Calculations on NaTlB2S6 (space group P-1) with r2SCAN+rVV10 yield a calculated direct band gap of 2.26 eV.

With r2SCAN+rVV10, we obtain for Cr1 Li1 O4 Rb1 (space group #159) a ΔEf of -2.18 eV per atom.

Calculations on B2 La1 Pd3 (space group #191) with r2SCAN meta-GGA (remark: the magnetic order is undecided) yield a magnetic moment of 0.06 Bohr magnetons per atom.

Calculations on Br2 Co1 O3 Sb2 (space group #2) with r2SCAN+rVV10 yield a ΔEf of -1.18 eV per atom.

With HSE06 hybrid DFT, we obtain for Cs2 F6 Hf1 (space group #164) a calculated band gap of 9.68 eV.

With r2SCAN meta-GGA, we obtain for As2 Ca1 Li4 (space group #194) a ΔEf of -0.97 eV per atom.

Calculations on Cl3 I1 Li4 (space group #221) with r2SCAN+rVV10 yield a mass per unit volume of 2.80 g/cm³, an energy relative to competing phases of 75 meV per atom and a cohesive energy of 3.35 eV per atom.

With r2SCAN+rVV10, we obtain for Ag2 K2 Se4 Sn1 (space group #21) a mass per unit volume of 4.65 g/cm³, an energy relative to competing phases of 82 meV per atom and a cohesive energy of 3.16 eV per atom. In the lab, Ag2 K2 Se4 Sn1 (monoclinic) shows a density of 4.845 g/cm³ (single crystal, from X-ray cell).

With r2SCAN meta-GGA, we obtain for AcPdSn (space group Imm2) a mass per unit volume of 9.32 g/cm³, an energy relative to competing phases of -30 meV per atom, a cohesive energy of 4.55 eV per atom and a density of states at the Fermi energy of 0.41 per eV per atom.

Calculations on Cu2 Ga2 Se5 Zn1 (space group #5) with HSE06 hybrid DFT yield a V/N of 22.4 Å^3/atom.

With DFT (PBEsol), we obtain for Ga1 Ge1 Pt1 (space group #62) a ΔEf of -0.49 eV per atom.

Calculations on HgF2 (space group P-62m) with the Bethe-Salpeter equation (on r2SCAN's bands) yield a Bethe-Salpeter binding energy Eb of the first singlet exciton of 0.271 eV.

Calculations on MgPdH (space group P4/mmm) with r2SCAN with the coupling to phonons yield a r2SCAN Sommerfeld coefficient of 1.98 mJ/(mol K²).

Calculations on In1 Ni3 Pb1 S2 (space group #166) with r2SCAN meta-GGA yield a magnetic moment of 0.12 Bohr magnetons per atom.

With DFT (PBEsol), we obtain for Ca1 Pt1 Si1 (space group #109) a mass per unit volume of 7.14 g/cm³ and a density of states at the Fermi energy of 0.45 per eV per atom.

With DFT (PBEsol), we obtain for Ca1 Er4 Pb4 S11 (space group #12) (remark: 4f moments left out) a magnetic moment of 0.00 Bohr magnetons per atom.